DFT results

Task: estimate the hybrid DFT (HSE06) result for the neutral palladium vacancy (V_Pd) in SrPdTe (strontium palladium telluride) (P63/mmc) (24-atom cell, from the pure elements) (remark: doubtful: it includes the strain energy of another functional's geometry).
Answer: formation energy 0.50 eV

Q: What does LDA (VWN) give for 1T-NiLi2O2?
A: The calculated band-gap energy is 0.87 eV.

Task: estimate the N12 result for an iridium-for-cobalt substitution (Ir_Co) (site 2 of 3) in intermetallic Ru2Co3Ni5 (P3m1) (8.33% Ir).
Answer: DOS within ~0.4 eV of EF 1.392 states/eV per atom, spin polarization P close to the Fermi level -36.00 %, net spin magnetization integrated over the cell 25.41 μB and largest on-site spin moment 1.652 μB

Task: estimate the hybrid DFT (HSE06) result for Ni substituting for Al (site 2 of 3) in Al4CO4 (Cmc21) (1 in 24).
Answer: calculated largest Eg near the Fermi energy 2.543 eV, calculated occupied-unoccupied gap 2.543 eV, net spin magnetization integrated over the cell 3 μB and largest on-site spin moment 1.921 μB

Task: estimate the HISS result for a germanium-for-platinum substitution (Ge_Pt) in L1₁-ordered CuPt (1 in 16).
Answer: DOS within ~0.4 eV of EF 0.335 states/eV per atom

Task: estimate the DFT (PBEsol) result for Cu substituting for Ga (6-fold site) in Ca2Ga2O5 (Ima2) (1 in 8).
Answer: substitution energy 3.82 eV

Q: What does MACE-MPA-0 (machine-learned potential) give for a phosphorus-for-sulfur substitution (P_S) (site 4 of 6) in cadmium monosulfide (CdS) (Cm) (1 in 24)?
A: The substitution energy is 1.36 eV.

Q: What does hybrid DFT (HSE06) give for PdPbF6 (palladium lead fluoride) (R-3m)?
A: The length of lattice vector a is 7.344 angstrom, the c-axis length is 7.030 angstrom, the mass density is 6.487 g/cc, the ⟨dNN⟩ is 2.009 angstrom and the average distance from Pb to its 12 nearest neighbors is 2.758 angstrom.